Compound, Space group, Case, Functional, Result
monoclinic Ti6V2CN3, Cm, "N-site P (site 2 of 3), x_P = 11.1%", DFT-LDA, electronic DOS in a window of about ±0.4 eV centered on the Fermi energy 0.673 states/eV per atom
orthorhombic NbMo5PtAg, Pmm2, -, HSE, electronic DOS in a window of about ±0.4 eV centered on the Fermi energy 0.796 states/eV per atom
tetragonal V4W5, I4/mmm, -, r²SCAN+SOC, electronic DOS in a window of about ±0.4 eV centered on the Fermi energy 0.774 states/eV per atom
L12 CrPt3, -, "Pt-site Ge, x_Ge = 16.7%", GGA-PBEsol, electronic DOS in a window of about ±0.4 eV centered on the Fermi energy 0.803 states/eV per atom; spin polarization around the Fermi energy 44.11 %; net μ_spin per cell 6.512 μB; maximum site-projected spin moment 2.994 μB
tetragonal MoPd2, I4/mmm, -, optPBE-vdW, electronic DOS in a window of about ±0.4 eV centered on the Fermi energy 0.757 states/eV per atom
orthorhombic La3YSb4, Cmmm, "neutral missing Sb atom (next to 5 La and 1 Y), 32 atoms/cell", r²SCAN, electronic DOS in a window of about ±0.4 eV centered on the Fermi energy 0.276 states/eV per atom
orthorhombic ordered Ge0.5Si4.5C, Pmm2, "Si-site Pb (site 2 of 9), 1 in every 36 substituted", DFT-LDA, electronic DOS in a window of about ±0.4 eV centered on the Fermi energy 0.072 states/eV per atom
rhombohedral LiFePb2O6, R3, -, GGA-PBEsol, electronic DOS in a window of about ±0.4 eV centered on the Fermi energy 0.315 states/eV per atom; spin polarization around the Fermi energy -64.74 %; maximum site-projected spin moment 1.408 μB
orthorhombic Ni5AuInCo, Immm, -, HSE, electronic DOS in a window of about ±0.4 eV centered on the Fermi energy 0.300 states/eV per atom; spin polarization around the Fermi energy -26.66 %; maximum site-projected spin moment 2.224 μB
monoclinic Sr3Al2Sn4, C2/m, "Al-site In, 1 in every 6 substituted", HSE, electronic DOS in a window of about ±0.4 eV centered on the Fermi energy 0.134 states/eV per atom
trigonal Rh2Pt, P-3m1, "Pt-site Ir, 1 in every 9 substituted", DFT-LDA, electronic DOS in a window of about ±0.4 eV centered on the Fermi energy 1.526 states/eV per atom
tetragonal Ca2Pd4Ga3Sn, P-4m2, -, r²SCAN+SOC, electronic DOS in a window of about ±0.4 eV centered on the Fermi energy 0.452 states/eV per atom
1:2 ordered perovskite barium cobalt tantalate, -, -, DFT-LDA, electronic DOS in a window of about ±0.4 eV centered on the Fermi energy 0.235 states/eV per atom; spin polarization around the Fermi energy -95.36 %; maximum site-projected spin moment 2.552 μB
orthorhombic Mg3ZrPt2, Pmc21, "neutral antisite Mg on the Pt sublattice (next to 5 Mg and 4 Zr), 24 atoms/cell", r²SCAN+D3(BJ)-ATM, electronic DOS in a window of about ±0.4 eV centered on the Fermi energy 0.487 states/eV per atom
CrPd5P, P4/mmm, "neutral P-on-Cr antisite, 28-atom cell", r²SCAN+rVV10, electronic DOS in a window of about ±0.4 eV centered on the Fermi energy 0.526 states/eV per atom; spin polarization around the Fermi energy 58.67 %; net μ_spin per cell 11.68 μB; maximum site-projected spin moment 3.658 μB
tetragonal Nb5Se4, I4/m, "Nb-site Lu (12-fold site), 1 in every 15 substituted", GGA-PBEsol, electronic DOS in a window of about ±0.4 eV centered on the Fermi energy 0.573 states/eV per atom